{"formula": "Li2TaNbO6", "sg": "R-3, rhombohedral", "xc": "DFT-r2SCAN", "directional harmonic mean hole mass ⟨1/mh*⟩⁻¹ [mₑ]": 1.691}